Calculated properties

| Compound | Symmetry | Functional | ε_elec from r2SCAN |
|---|---|---|---|
| Sn3BN3 | P6_3/m | r2SCAN meta-GGA | 18.30 |